DFT results

1. CoSi (space group No. 198), one S atom captured by the Co monovacancy, S next to 3 Co and 5 Si, including the vacancy's formation, S taken from H2S with release of H2, removed Co referred to the pure element: RPBE on rescaled r²SCAN geometries (remark: not checked against measurements) solution energy (without zero-point energy) 5.06 eV, solution energy (with zero-point energy from r2SCAN) 4.98 eV
2. RhAl (space group No. 221), Ga_Al center: RPBE on r²SCAN geometries (remark: not checked against measurements) solution energy (against bulk Ga and bulk Al) 0.85 eV
3. TiB2 (space group P6/mmm), Au on B's site: r2SCAN (remark: not checked against measurements; may not be converged with the cell's size) solution energy (against bulk Au and bulk B) 6.88 eV
4. an extra K atom in amorphous ZnSnO3, charge +1, Fermi level at mid-gap, mean over cells' lowest sites: HSE06 on r²SCAN geometries (remark: not checked against measurements; a learned potential made the glass) solution energy (against a free K atom) -2.91 eV
5. TiTaN2 (space group I41/amd), Rh on N's site, an ordered alloy: optB86b-vdW on r²SCAN geometries (remark: not checked against measurements) solution energy (against bulk Rh and N2) 5.95 eV
6. NiSi2 (space group No. 225), Mn_i center: RPBE on r²SCAN geometries (remark: not checked against measurements) solution energy (against bulk Mn) 0.21 eV
7. TaB2 (space group No. 191), one F atom captured by the Ta monovacancy, F next to 1 B, host B displaced off the lattice sites, including the vacancy's formation, F taken from HF with release of H2, removed Ta referred to the pure element: PBEsol on rescaled r²SCAN geometries (remark: not checked against measurements; the real crystal is probably full of vacancies, unlike this ideal one) solution energy (without zero-point energy) 3.13 eV, solution energy (with zero-point energy from r2SCAN) 3.11 eV
8. TiAl3 (space group No. 139), one I atom captured by the Al monovacancy, the lowest of the inequivalent Al sites, I next to 4 Ti and 8 Al, including the vacancy's formation, I taken from HI with release of H2, removed Al referred to the pure element: PBEsol on rescaled r²SCAN geometries (remark: not checked against measurements) solution energy (without zero-point energy) 1.69 eV, solution energy (with zero-point energy from r2SCAN) 1.71 eV